Simulation summary

## As on Si's site with added H near the interface of HfO2/SiO2 on Si0.75Ge0.25(001) strained to Si, 3.1 Å into the Si0.75Ge0.25 from interface 1, the upper (001) face of Si0.75Ge0.25 against SiO2
TASK results
remark: one site in one model; one charge is only metastable; the passivant doesn't stay bonded at the defect; the same calculation in HSE06 missed its lab check
+2/+1 trap level above the Si0.75Ge0.25 valence band edge: -0.23 eV
+2/0 trap level above the Si0.75Ge0.25 valence band edge: -0.30 eV
+1/0 trap level above the Si0.75Ge0.25 valence band edge: -0.36 eV

## Ge vacancy near the interface of pseudomorphic Si on Si0.75Ge0.25(001), 2.1 Å into the Si0.75Ge0.25 from interface 1, site bonded to 4 Si
r²SCAN results
remark: one site in one model; one charge is only metastable; the same calculation in HSE06 missed its lab check
+2/+1 trap level above the Si0.75Ge0.25 valence band edge: -0.24 eV

## V_Ge near the SiO2/Si0.75Ge0.25(001) interface with Si0.75Ge0.25 coherently strained to Si, 2.1 Å into Si0.75Ge0.25 from interface no. 1, site having 1 Ge and 3 Si atoms as bonding partners
HSE results
remark: one site in one model; one charge is only metastable; the defect moves or rebonds away from this site; includes a wider rearrangement of the stack; its rebonding leaves an atom further out short of a bond; this method missed its lab check
+1/0 trap level above the Si0.75Ge0.25 valence band edge: -0.20 eV
-1/-2 trap level above the Si0.75Ge0.25 valence band edge: 1.12 eV
energy from the -1/-2 defect transition level up to the Si0.75Ge0.25 CBM: -0.21 eV